Within DFT (LDA), Mg₂NiZnSn₂ in R3m (remark: doubtful: it includes the strain energy of another functional's geometry) is found to have a formation energy of -0.2 eV per atom.

the W₅Mo₂(100) surface in Fmmm (7.9 Å film) was studied in DFT-PBE, where its mean distance to the nearest neighbour equals 2.588 Å, its distance between the film's outermost nuclei equals 6.162 Å and its shortest distance between two atoms equals 2.490 Å.

Within PBEsol+D3, the neutral point defect Pb_Bi (site 1 of 2) in kochkarite (PbBi₄Te₇) in P3̄m1 (36-atom cell, from the pure elements) (remark: doubtful: it includes the strain energy of another functional's geometry) is found to have a formation energy of 0.2 eV.

Within DFT-r2SCAN, the ordered PbTe₀.₅S₀.₅(112̄0) surface in R3̄m (8.7 Å film) is found to have an ionization energy of 4.8 eV.

Within DFT-PBEsol, the neutral point defect V_Te (site 3 of 3) in Pb₄SnSe₂Te₃ in Cm (30-atom cell, from the pure elements) is found to have a formation energy of 2.0 eV.

Within DFT-PBE, the ordered AlAs₀.₅Sb₀.₅(112̄0) surface in R3m (8.4 Å film) is found to have a theoretical smallest direct gap of 1.246 eV.

Within DFT-PBEsol, ordered In₀.₂Al₀.₈P₀.₆As₀.₄ in Imm2 (remark: doubtful) is found to have an electron effective mass of 0.36 electron masses.

Within HSE06@PBE, the Al₂B₃P₅(010) surface in Cm (6.8 Å film) is found to have an ionization energy of 5.9 eV.